Compound & Space group & System & Method & Remark & Result \\
\hline
NiTeO$_4$ & P$\bar{1}$, triclinic & neutral Te on the Ni site, 36-atom supercell & r2SCAN & - & net spin moment of the cell 2.001 μB; largest spin moment on one atom 1.659 μB \\
3R delafossite CuYO$_2$ & - & Nb substitutional on Cu, 25% Nb-doped & MS1 & - & net spin moment of the cell 2 μB \\
CrSrO$_4$ & I4$_1$/a, tetragonal & vanadium substitutional on Cr, 25% V-doped & BEEF-vdW & - & net spin moment of the cell 1 μB; largest spin moment on one atom 0.189 μB \\
Ba3CaRu2O9 & P63/mmc & Bi substituting for Ru, 1 in 4 & r2SCAN+rVV10 & not the ground state & net spin moment of the cell 7 μB; largest spin moment on one atom 1.641 μB \\